{"formula": "amorphous SiO2 with 1.4 free OH per nm²", "case": "ligand transfer O* + BF3 → O-BF2* + F*, which hands F to a top Si atom (originally bonded to 4 O), 1.45 nm² cell", "xc": "RPBE//r2SCAN+rVV10", "remark": "not checked against measurements; one patch of a glass that a learned potential made; the site is in a strained three-membered ring; the surface is metastable, as it has a lower form", "intrinsic barrier from the adsorbed state [eV]": 0.29, "ΔETS (relative to the separated reactants) [eV]": 0.48, "reverse barrier [eV]": 1.54, "effective activation energy Ea,eff (largest uphill climb from any state to a later one) [eV]": 0.48}
{"formula": "aqueous-phase hydrolysis of the Ge-O linkage by water in the Ge(OH)₃-OGe(OH)₃ cluster representing GeO₂", "case": "6 further explicit waters, in pure water, associative path", "xc": "PBE0-D3(BJ)/SMD//B3LYP-D4", "remark": "this method missed its lab check", "ΔGRC relative to isolated reactants (T = 25 °C) [kJ mol⁻¹]": -7.2, "Gibbs energy of activation Δ‡G for TS1 measured from the isolated reactants (formation of the Ge-O bond, 25 °C) [kJ mol⁻¹]": 15.6, "Gibbs free energy of the first intermediate (adduct) relative to the separated reactants at 25 °C [kJ mol⁻¹]": 13.3, "ΔG of the second intermediate vs. separated reactants (adduct, 25 °C) [kJ mol⁻¹]": 32.6, "Gibbs free energy of the third intermediate (adduct) relative to the separated reactants at 25 °C [kJ mol⁻¹]": 25.0, "fourth transition-state free energy with respect to infinitely separated reactants (germanium–oxygen bond cleavage, 25 °C) [kJ mol⁻¹]": 26.9}
{"formula": "gaseous V(SiMe3)Cl3", "case": "name: trichloro(trimethylsilyl)vanadium", "xc": "ωB97X-D3(BJ)", "lowest Hirshfeld spin population on a single Cl atom": -0.02, "maximum Hirshfeld net spin (α − β) at any one chlorine centre": 0.04}
{"formula": "hydroxylated anatase TiO2(001), with 4.7 terminal OH per nm²", "case": "Xe atom (no bond to the surface) of reacted XeF2 (split into Xe (with no bond to the surface) and 2 × F (on Ti)), coverage 0.78 per nm²", "xc": "PBEsol ΔSCF on r2SCAN+rVV10 geometries", "remark": "not checked against measurements; the real surface's full reconstruction is left out; other products may be lower", "ΔBE(Xe 3d5/2) vs. gas-phase XeF₂ (reference Xe bonded to 2 F) [eV]": -4.41}
{"formula": "reaction MoCp2Cl2* → MoCpCl2* + (Cp)* on Mo(110) precovered with 9.1 NH per nm²", "case": "1.75 nm² cell", "xc": "r2SCAN+rVV10//rev-vdW-DF2", "remark": "the same calculation in rev-vdW-DF2 missed its lab check on clean surfaces' barriers; the layer has a lower arrangement that the search missed; the layer rearranges into a higher form than its reference, and a lower one may exist; any barrier to entering the layer is left out; only an estimate, as no saddle converged", "ETS relative to the gas-phase reactant [eV]": -1.47}
{"formula": "H atom migration along the coincidence-matched Ir(111)/TiN(111) heterointerface with Ti-terminated TiN", "case": "matched at 16:13 surface cells, rotated by 13.9°, TiN strained by 0.8% and 0.8%", "xc": "r2SCAN", "remark": "this method missed its lab check; an idealized interface", "solute segregation energy from the preferred site in bulk iridium (negative for binding) [eV]": -0.81}
{"formula": "Si_Sn in free-standing puckered monolayer SnS", "xc": "r2SCAN+rVV10", "remark": "the same atoms are lower as another defect; an unsure charge correction; such values missed their lab check", "(2-/0) thermodynamic transition level above the valence band edge [eV]": 2.09, "(2-/0) thermodynamic transition level below the conduction band edge [eV]": -0.22, "position of the 0/-2 defect transition level relative to E_vac [eV]": -2.86}
{"formula": "ZnInGaO4", "sg": "R3m", "case": "K on Ga's site", "xc": "DD-RSH-CAM", "ZPL of the conduction-band-to-defect transition (initial charge state 0) [eV]": 2.58, "reorganization energy for electron capture by the q = 0 defect [eV]": 1.10, "mean phonon energy of the q → q − 1 electron-capture transition with q = 0 [meV]": 49, "lower bound to the Huang-Rhys S factor for electron capture at a centre in charge state 0": 22.4, "classical electron capture barrier ΔEb (initial charge 0) [eV]": 0.49, "luminescence band maximum for radiative capture of an electron by the defect with charge 0 [eV]": 1.48}